Within r2SCAN, a niobium-for-zirconium substitution (Nb(Zr)) in ZrMoSi4C6 (Pmm2, #25) (1/4 substitution) is found to have an energy of substitution of 0.6 eV.

An iodine-for-tellurium substitution (I(Te)) (next to 4 Ge and 2 Sn) in Sn3Ge3Se4Te2 (Cm, #8) (1/6 substitution) was studied in PET-MAD-S 1.6 (machine-learned potential), where its energy of substitution equals 0.3 eV.